First-principles data

r²SCAN+rVV10 gives a free-standing (001) film of 6 cation layers cut from monoclinic (P21/c) HfO2 (2×1 cell, bare, doped with 2 Gd for Hf and 1 O vacancy per 53 Å² cell, dopants in the outermost cation layer) (remark: not checked against measurements; includes a lasting rearrangement of the host) an energy of solution of bixbyite Gd2O3 with formation of monoclinic HfO2 of -0.376 eV per Gd and an E_vac offset change vs. undoped film (dopant-side face − far face) of -1.21 eV.